Computed values

- monoclinic Mg<sub>2</sub>Ti<sub>3</sub>O<sub>8</sub> (space group C2/m, #12): SevenNet-0 (machine-learned potential) formation energy -2.97 eV per atom
- fluorite-type SrCl<sub>2</sub>, Se-for-Cl substitution, 25% Se: r²SCAN computed widest gap near the Fermi level 3.748 eV, computed gap between filled and empty levels 0.000 eV; vs measured: undoped SrCl2 (Fm-3m): band gap = 7.5 eV
- rhombohedral Mg<sub>2</sub>Zn<sub>3</sub>S<sub>5</sub> (space group R3m, #160), (11-20)-oriented surface, 7.7 Å film: GGA-PBEsol ionization energy 6.16 eV
- rhombohedral InGa<sub>4</sub>P<sub>3</sub>As<sub>2</sub> (space group R3m, #160), (11-20)-oriented surface, 6.0 Å film: rev-vdW-DF2 ionization energy 5.26 eV
- SnPbTe2 (space group P4/mmm): GGA-PBEsol volume 32.2 Å³ per atom
- orthorhombic AlGaPAs (space group Pmc2<sub>1</sub>, #26), (010)-oriented surface, 20.4 Å film: GGA-PBE (remark: doubtful: it includes the strain energy of another functional's geometry) surface energy 0.54 J/m²
- rhombohedral Cs<sub>2</sub>O (space group R-3m, #166), (11-20)-oriented surface, 8.5 Å film: r²SCAN ionization energy 1.92 eV
- cubic BN (space group F-43m, #216), (110)-oriented surface, 9.0 Å film: LDA surface energy 3.48 J/m²
- monoclinic Mg<sub>3</sub>CdO<sub>4</sub> (space group Pm, #6): MACE-MPA-0 (machine-learned potential) volume 13.2 Å³ per atom
- trigonal PbSbAsO<sub>6</sub> (space group P312, #149), (11-20)-oriented surface, 10.4 Å film: HSE06@PBE computed smallest direct gap 3.859 eV
- RuIr (space group P-6m2), (11-20) surface, 5.4 Å film: LDA (remark: doubtful: it includes the strain energy of another functional's geometry) surface energy 4.22 J/m²
- KLi3Nb4O12 (space group R3): MACE-MPA-0 (machine-learned potential) bulk modulus 77 GPa
- Ca4CTeI2 (space group C2/m), (010) surface, 6.2 Å film: GGA-PBE surface energy 0.40 J/m²
- trigonal SnGe (space group P3m1, #156), Sb-for-Ge substitution (next to 4 Ge), 1 in 12: GGA-PBE density of states within about 0.4 eV of the Fermi level 0.188 states/eV per atom
- trigonal Zn<sub>6</sub>Te<sub>5</sub>Se (space group P31m, #157), neutral Te vacancy (site 1 of 2), 36-atom cell, from the pure elements: GGA-PBEsol formation energy 3.10 eV
- orthorhombic NiSi (space group Pmmn, #59), (010)-oriented surface, 13.1 Å film: GGA-PBEsol mean distance to the nearest neighbour 2.313 Å, distance between the film's outermost nuclei 11.39 Å, shortest distance between two atoms 2.255 Å
- trigonal K<sub>9</sub>Te<sub>3</sub>H<sub>2</sub>F (space group P-3m1, #164): GGA-PBEsol hole mass (harmonic mean over directions) 0.895 m_e, energy of mixing from K3TeF and K3TeH in the Pm-3m structure 0.004 meV/atom
- Ru2PtNi (space group Pmmm): GGA-PBEsol volume 13.1 Å³ per atom
- orthorhombic InGa<sub>2</sub>As<sub>3</sub> (space group Imm2, #44), (010)-oriented surface, 12.5 Å film: GGA-PBEsol (remark: doubtful: it includes the strain energy of another functional's geometry) surface energy 0.69 J/m²
- CdI2-type MgI<sub>2</sub> (space group P-3m1, #164), neutral Mg vacancy, 27-atom cell: PBE+D3(BJ) (remark: doubtful: the moment doesn't fit the electron count, so bands are partly filled on this k-mesh) net spin moment of the cell 1.408 μB, largest spin moment on one atom 0.132 μB
- ScAlO3 (space group R3c), (11-20) surface, 5.1 Å film: vdW-DF-C09 computed band gap 3.68 eV
- PdTe, (11-20) film, about 10 Å thick, with Ca for the outermost Pd: GGA-PBE work function 3.91 eV
- orthorhombic SnS (space group Pnma, #62), (110)-oriented surface, 3.8 Å film: GGA-PBE surface energy 0.20 J/m²
- trigonal GaAl<sub>2</sub>N<sub>3</sub> (space group P3m1, #156), S-for-N substitution (next to 4 Al), 1 in 12: GGA-PBEsol lattice constant a 3.182 Å, lattice constant c 7.789 Å, mean distance from the doped site to its 4 nearest neighbours 2.253 Å, change in volume per atom 5.568 %